Computed values

With r²SCAN+rVV10, we obtain for Cs2HgGeTe4 (space group C2/c) a ΔH$_f$ of -0.66 eV per atom.